Computed values

When gaseous Cr(OHCH2O)(OH)Cl2 is calculated with ωB97X-D3(BJ), the permanent dipole moment is 4.20 D.

We ran ωB97M-V without VV10//ωB97X-D3(BJ) on gaseous MgCp(SiH3) (name: (cyclopentadienyl)(silyl)magnesium) and found that its total dipole moment is 2.13 D.

We ran ωB97X-D3(BJ) on gaseous TaH2(HCOO)Cp2 and found that its permanent dipole moment is 3.63 D.

When gaseous Ta(NH2)2I3 is calculated with ωB97X-D3(BJ), the permanent dipole moment is 4.08 D.

When gaseous Ge(CH3)4 is calculated with ωB97X-D3(BJ), the permanent dipole moment is 0.00 D.

When gaseous GeH2ISiH2I is calculated with ωB97X-D3(BJ), the permanent dipole moment is 0.61 D.

When gaseous CuH(CH3O)(acac) (acac: acetylacetonate) is calculated with ωB97X-D3(BJ) (remark: a species has a lower, rearranged form), the permanent dipole moment is 2.84 D.

When gaseous Ir(SiHF2)(CO)4 is calculated with ωB97X-D3(BJ), the permanent dipole moment is 3.09 D.

We ran ωB97X-D3(BJ) on gaseous GeCl(OH)3 and found that its permanent dipole moment is 1.67 D.

When gaseous Zr(CH3S)Cl3 is calculated with ωB97X-D3(BJ), the permanent dipole moment is 2.28 D.

We ran ωB97X-D3(BJ) on gaseous Ti(NH2)3F and found that its permanent dipole moment is 2.22 D.

When gaseous Rh(PH2)(cod) (cod: 1,5-cyclooctadiene) is calculated with ωB97X-D3(BJ), the permanent dipole moment is 3.78 D.

We ran ωB97M-V without VV10//ωB97X-D3(BJ) on gaseous Cr(OAc)3 (name: tris(acetato)chromium) and found that its total dipole moment is 0.17 D.

We ran ωB97X-D3(BJ) on gaseous Mg(NH2NH)Cp and found that its permanent dipole moment is 2.18 D.

When gaseous Er(C11H24N3)(C5H5)2 (C11H24N3 has SMILES CC(C)[N-]C(=NC(C)(C)C)NC(C)C) (from the crystal with space group Pbca, 8 formula units per primitive cell) is calculated with rev-vdW-DF2, the total dipole moment is 4.10 D, the mean Er–N bond distance is 2.292 Å and the mean Er–C bond distance is 2.641 Å.

We ran ωB97X-D3(BJ) on gaseous Zr((CH3)3CNH)F3 and found that its permanent dipole moment is 3.39 D.

We ran ωB97X-D3(BJ) on gaseous Nb(NH2)F4 and found that its permanent dipole moment is 2.49 D.

When gaseous W(iPr-amd)(C3H7N)Cl3 (C3H7N has SMILES CC(C)[N-2]) (from the crystal with space group P21/c, 8 formula units per primitive cell, an ordered model of a disordered crystal) is calculated with rev-vdW-DF2, the total dipole moment is 5.65 D, the mean W–Cl bond distance is 2.359 Å and the mean W–N bond distance is 2.027 Å.

When gaseous Cr(CO)5(SMe2) (name: pentacarbonyl(dimethyl sulfide)chromium) is calculated with ωB97M-V without VV10//ωB97X-D3(BJ), the total dipole moment is 4.93 D.

We ran ωB97X-D3(BJ) on gaseous Sc(OOH)Br2 and found that its permanent dipole moment is 2.72 D.

We ran ωB97X-D3(BJ) on gaseous Rh(CH2CHCHCH2)(CH3C(O)O) and found that its permanent dipole moment is 1.46 D.

When gaseous Zr(OH)F3 is calculated with ωB97X-D3(BJ), the permanent dipole moment is 2.70 D.

We ran ωB97X-D3(BJ) on gaseous Nb(N(CH3)2)4(CH3) and found that its permanent dipole moment is 1.48 D.

We ran ωB97X-D3(BJ) on gaseous Ta(OH)3Br2 and found that its permanent dipole moment is 1.69 D.